First-principles data

formula & theory & 300 K lattice thermal conductivity (LTC) along a from the Peierls–Boltzmann equation using HSE06 [W/(m·K)] & HSE06 phonon thermal conductivity in the b direction at 300 K from Boltzmann transport theory [W/(m·K)] & phonon thermal conductivity along c at 300 K from Boltzmann transport calculations with the HSE06 hybrid functional [W/(m·K)] & Λ50 at 300 K (phonon BTE, HSE06) [nm] & average isotopically pure lattice thermal conductivity at 300 K (BTE, HSE06) [W/(m·K)] & 4-phonon scattering normalised by total scattering for heat-transporting modes at 300 K (phonon Boltzmann equation, HSE06 hybrid DFT) [%] \\
\hline
antiperovskite Mg3SbN & HSE06 & 8.85 & 8.85 & 8.85 & 21.5 & 9.10 & 9.4 \\